formula, space group, theory, result
monoclinic Bi₃LaTe₆, #11, HSE06, calculated band gap 1.1 eV
rhombohedral Al₂Mo₃Nb₃, #155, r2SCAN, net moment 0.0 μB per atom